First-principles data

| formula | space group | case | theory | remark | result | lab value |
|---|---|---|---|---|---|---|
| Li2BaCrO4 | I-42m | spins parallel | r2SCAN+SOC | - | maximum site-projected spin moment 1.810 Bohr magnetons; magnitude of the largest atomic orbital magnetic moment 0.028 Bohr magnetons | - |
| Cu2SnGeO6 | Pmm2 | - | r2SCAN+rVV10 | - | N(E) within ~0.2 eV of EF 0.453 states/eV per atom | - |
| FePt2Ga | I4/mmm | +1% uniaxial strain along [001] | WC | - | N(E) within ~0.2 eV of EF 0.703 states/eV per atom; Fermi velocity averaged over the Fermi surface 3.365 10⁵ m/s; spin polarization near EF -63.43 %; maximum site-projected spin moment 2.849 Bohr magnetons; strain energy 0.600 meV per atom; applied uniaxial stress (σ > 0 for tension) 1.672 GPa | - |
| TiGe | P-6m2 | on the lattice of SnGe | DFT (PBEsol) | - | mean distance to the closest neighbouring atom 2.572 Å; avg. NN distance at the Ti site (4 neighbors) 2.699 Å | - |
| RhCo5 | P-62m | - | DFT (PBEsol) | - | atomic volume 11.1 Å^3/atom | - |
| Hf2MoSnTe6S2 | P2/m | - | r2SCAN+rVV10 | - | calculated band-gap energy 0.00 eV | - |
| Rh2Co | Cm | spins 120° spiral | DFT (PBEsol) | doubtful | total energy relative to the calculation initialised with parallel magnetic moments 152.2 meV per Co atom | - |
| FePb4 | P4/mcc | - | HSE03 | - | total magnetic moment per atom 0.55 μB per atom | - |
| WFe6Ir | P4/mmm | - | r2SCAN meta-GGA | - | formation energy from the elements 0.01 eV/atom | - |
| Ba2LaTaO6 | C2/m | -0.5% uniaxial strain along [100] | r2SCAN meta-GGA | - | strain energy 0.245 meV per atom; applied uniaxial stress (σ > 0 for tension) -0.810 GPa | - |
| Co2NiPd | P21/m | - | HSE06 hybrid DFT | - | N(E) within ~0.2 eV of EF 0.293 states/eV per atom; spin polarization near EF -34.67 %; maximum site-projected spin moment 2.212 Bohr magnetons | - |
| Al3NiRh | P3m1 | - | r2SCAN meta-GGA | - | formation energy from the elements -0.76 eV/atom | - |
| krypton | Fm-3m | at 6 GPa | TASK | doubtful | electron effective mass 0.39 m_0 | Kr (solid, Fm-3m) at ambient pressure: electron mass = 0.5 m_e (from Wannier series of methyl iodide impurity, impurity absorption spectra) |
| VCoGe | P4/nmm | - | DFT-LDA | - | N(E) within ~0.2 eV of EF 0.489 states/eV per atom | - |
| ZrCo5 | F-43m | - | r2SCAN meta-GGA | - | B0 177 GPa | - |
| In2ZnN | Cmcm | +3% uniaxial strain along [100] | DFT (PBEsol) | - | atomic volume 17.0 Å^3/atom | - |
| Li5PS | P4/mmm | - | DFT (PBEsol) | - | electron effective mass 0.51 m_0 | - |
| CsCuC2 | P42/mmc | - | DFT (PBEsol) | - | elastic constant C33 19.37 GPa; elastic constant C44 2.04 GPa; VRH Poisson's ratio 0.320 | - |
| Li4IrO4 | I4/m | - | HISS | not the ground state; doubtful | direction-averaged hole mass mh (harmonic mean) 0.879 m_0 | - |
| Ti3VMoC5 | Cm | - | HSE06 hybrid DFT | - | N(E) within ~0.2 eV of EF 0.216 states/eV per atom | - |
| BaSrZnLaTe4 | P2/m | - | DFT (PBEsol) | - | N(E) within ~0.2 eV of EF 0.546 states/eV per atom; shear modulus (VRH average) 16.93 GPa; E_Hill 44.02 GPa; VRH Poisson's ratio 0.300; longitudinal sound speed in the polycrystalline material 3.197 km/s; speed of sound (shear waves, polycrystal) 1.708 km/s | - |
| P2SSe2 | C2/m | at 0.5 GPa | r2SCAN+D3(BJ) | - | calculated minimum direct band gap 0.596 eV | - |
| WCo4Al3 | I4/mmm | - | r2SCAN+rVV10 | - | total magnetic moment per atom 0.38 μB per atom | - |
| GeSi10C5 | P3m1 | at 12 GPa | GFN1-xTB (tight binding) | - | atomic volume 12.7 Å^3/atom | - |